First-principles data

MACE-MPA-0 (machine-learned potential) run on orthorhombic Fe3Pt4Ni5 (Pmmm) finished: formation energy = -0.18 eV per atom
DFT (PBEsol) run on triclinic Pd4TeSeS6 (P1) finished: formation energy = -0.30 eV per atom
DFT-LDA run on zinc-blende GaP (F-43m) finished: formation energy = -0.39 eV per atom [observed: formation enthalpy -102.5 kJ/mol (cubic, 298 K)]
DFT (PBEsol) run on monoclinic HfTa2Mo2WC6 (Pm) finished: formation energy = -0.36 eV per atom
PET-OMat-S (machine-learned potential) run on Sn5S9Se (Cm), sheet, 1 layer (remark: doubtful: it includes the strain energy of another functional's geometry) finished: formation energy = -0.38 eV per atom
DFT (PBEsol) run on rhombohedral Mg2CdZn2S5 (R3m) finished: formation energy = -1.01 eV per atom
r2SCAN meta-GGA run on orthorhombic Y2Sc3In3N8 (Cmm2) finished: formation energy = -1.24 eV per atom
r2SCAN meta-GGA run on orthorhombic InGaS2Te (Imm2) finished: formation energy = -0.68 eV per atom
LAK run on monoclinic Ga3AsP2 (Cc) (remark: doubtful: it includes the strain energy of another functional's geometry) finished: formation energy = -0.54 eV per atom
SevenNet-l3i5 (machine-learned potential) run on BaAu2PbO4 (C2/m) finished: formation energy = -1.08 eV per atom
r2SCAN+D3(BJ)-ATM run on rhombohedral Nb3WS4Te4 (R3m) (remark: doubtful: it includes the strain energy of another functional's geometry) finished: formation energy = -0.77 eV per atom
SevenNet-l3i5 (machine-learned potential) run on monoclinic SiGe5N8 (Pm) finished: formation energy = -0.25 eV per atom
r2SCAN meta-GGA run on monoclinic Ta3Ge4Si2 (C2) (remark: doubtful: it includes the strain energy of another functional's geometry) finished: formation energy = -0.26 eV per atom
DFT-LDA run on orthorhombic Pb2ZrTiO6 (Imm2) finished: formation energy = -2.66 eV per atom
rev-vdW-DF2 run on monoclinic NbWReS6 (Cm), two-dimensional structure, 1 layer (remark: doubtful: it includes the strain energy of another functional's geometry) finished: formation energy = -0.96 eV per atom
DFT (PBEsol) run on ZrSnN2Cl2, two-dimensional structure finished: formation energy = -1.09 eV per atom
DFT (PBEsol) run on orthorhombic Hf3SnSi2Ge2O16 (Pmm2) finished: formation energy = -2.62 eV per atom
DFT (PBE) run on monoclinic Ga4PAs2Sb (Pm) finished: formation energy = -0.29 eV per atom
r2SCAN meta-GGA run on orthorhombic TiSnSe4 (Pmn21) (remark: doubtful: it includes the strain energy of another functional's geometry) finished: formation energy = -0.78 eV per atom
DFT (PBEsol) run on trigonal PbSbAsO6 (P312) finished: formation energy = -1.39 eV per atom
DFT (PBEsol) run on SnSeS, two-dimensional structure finished: formation energy = -0.37 eV per atom
r2SCAN meta-GGA run on ε-Cu3Sb finished: formation energy = 0.10 eV per atom [observed: Cu3Sb (phase not stated): formation enthalpy -2.5 kcal/mol (298 K)]
PBE+D3 run on triclinic SnSi2S5O (P1) finished: formation energy = -0.94 eV per atom
rVV10 run on orthorhombic TiVSi4 (Amm2) (remark: doubtful: it includes the strain energy of another functional's geometry) finished: formation energy = -0.28 eV per atom